Calculated properties

## Sc3RhCo2Ge3 (010) surface (Amm2, No. 38), 22.1 Å film
HISS results
remark: doubtful: it includes the strain energy of another functional's geometry
surface energy: 2.3 J/m²

## Rh3Co7 (Amm2), (110) surface, 7.8 Å film
PBEsol results
surface energy: 2.7 J/m²

## AlCu (010) surface (P21/m, No. 11), 6.0 Å film
PBEsol results
surface energy: 1.5 J/m²

## MgCu2Zn4 (101) surface (I4/mmm, No. 139), 7.7 Å film
LDA results
remark: doubtful: it includes the strain energy of another functional's geometry
surface energy: 1.5 J/m²